Calculated properties

Within vdW-DF, substitutional In on the Ga site in YRhGa (Pnma, No. 62) (site fraction 1/8) is found to have a density of states within about 0.4 eV of the Fermi level of 0.591 states/eV per atom.

Substitutional Ge on the Sb site in In2Ga2As3Sb (Fmm2, No. 42) (site fraction 1/4) was studied in r²SCAN, where its substitution energy equals 0.9 eV.

Substitutional Zn on the Ga site in rock-salt gallium monotelluride (site fraction 1/27) was studied in r2SCAN+SOC (remark: doubtful), where its density of states within about 0.4 eV of the Fermi level equals 0.432 states/eV per atom.

Within HSE06, neutral antisite Ga on the Li sublattice (site 1 of 2) in Cs2Li3GaO4 (Ibam, No. 72) (calculated in a cell of 40 atoms) is found to have a theoretical widest gap near the Fermi level of 2.989 eV and a theoretical gap between filled and empty levels of 2.989 eV.

Ca substituting for Sc in wolframite-type ScNbO4 (P2/c) (1 in 4) was studied in r²SCAN, where its lattice constant a equals 4.898 Å, its lattice constant b equals 5.709 Å, its lattice constant c equals 5.157 Å, its mean distance from the doped site to its 6 nearest neighbours equals 2.296 Å and its change in volume per atom equals 3.191 %.

Within HSE06, CdHgSe2 (P3m1) is found to have a theoretical widest gap near the Fermi level of 0.522 eV and a theoretical gap between filled and empty levels of 0.522 eV.

Within r2SCAN+rVV10, substitutional S on the Se site (site 3 of 3) in Sc6BSe5 (C2/m, No. 12) (site fraction 1/15) is found to have a substitution energy of -0.5 eV.

Hf5Zn (010) (Cmmm, No. 65) (slab thickness = 12.9 Å) was studied in HSE06, where its theoretical band gap equals 0.0 eV.